## Al2 Ba3 Ge1 Si1, (100)-oriented film, about 11 Å thick (on the ordered crystal's own axes)
r2SCAN meta-GGA results
workfunction: 2.9 eV

## CsCl-type YbIr(110) surface, 9.3 Å film
N12 results
remark: doubtful: this method may have relaxed the cell to another structure than the given one
workfunction: 2.5 eV

## Ru1 Zn3(100) surface [I4/mmm, tetragonal], 7.4 Å film
HSE06 hybrid DFT results
workfunction: 4.2 eV

## Ag5 Ga6 Mg1(010) surface [C2/m, monoclinic], 13.2 Å film
MVS results
workfunction: 4.4 eV

## Ag3 Al1(11-20) surface [P-6m2, hexagonal], 5.8 Å film
DFT (PBEsol) results
workfunction: 4.2 eV

## Mn3 Sb2(10-11) surface [R-3m, rhombohedral], 13.4 Å film
DFT (PBEsol) results
remark: doubtful
workfunction: 4.5 eV

## SrCuCrAs2 [I-4m2], (100) surface, 6.0 Å film
r2SCAN meta-GGA results
workfunction: 3.7 eV

## Au1 Ni1 Pd2(11-20) surface [R-3m, rhombohedral], 4.1 Å film
r2SCAN meta-GGA results
workfunction: 4.8 eV

## Ca1 In2 Pd4(100) surface [P42/mnm, tetragonal], 7.8 Å film
HSE06 hybrid DFT results
workfunction: 3.7 eV

## Ir4 Mn1(001) surface [I4/m, tetragonal], 3.8 Å film
DFT (PBEsol) results
remark: not the ground state
workfunction: 5.4 eV

## As1 Ga2 P1, (0001)-oriented film, about 13 Å thick
DFT (PBEsol) results
workfunction: 4.2 eV

## C1 Ni3(11-20) surface [P6322, hexagonal], 4.5 Å film
DFT (PBEsol) results
workfunction: 4.8 eV

## In1 Rh3(100) surface [I4/mmm, tetragonal], 7.9 Å film
rev-vdW-DF2 results
workfunction: 5.0 eV

## N5 Nb4(100) surface [I4/m, tetragonal], 6.8 Å film
DFT (PBEsol) results
workfunction: 3.1 eV

## Bi2 Cu1 Ti4(101) surface [I4/mcm, tetragonal], 4.4 Å film
r2SCAN meta-GGA results
workfunction: 4.2 eV

## Ca3 Ga1 Zn2(110) surface [P4/mmm, tetragonal], 10.2 Å film
N12 results
workfunction: 2.7 eV

## Hf1 Pt2(101) surface [I4/mmm, tetragonal], 12.7 Å film
HSE06 hybrid DFT results
workfunction: 4.7 eV

## Cu1 In3 La1(100) surface [I4mm, tetragonal], 6.8 Å film
WC results
workfunction: 3.6 eV

## F4 Pd1(100) surface [Fdd2, orthorhombic], 6.9 Å film
DFT-LDA results
workfunction: 9.0 eV

## NaHg [Cmcm], (001) surface, 7.7 Å film
DFT (PBEsol) results
remark: doubtful
workfunction: 3.0 eV

## Mg3 N3 W1(001) surface [Cmcm, orthorhombic], 11.1 Å film
BLYP results
workfunction: 3.0 eV

## marcasite-type PtBi2(110) surface, 8.6 Å film
DFT (PBEsol) results
workfunction: 4.2 eV

## Na2 Se4 Ta1 V1(11-20) surface [P-6m2, hexagonal], 6.9 Å film
r2SCAN+D3(BJ)-ATM results
workfunction: 3.7 eV

## YAuAgIn, (110) film, about 10 Å thick
TASK results
workfunction: 3.4 eV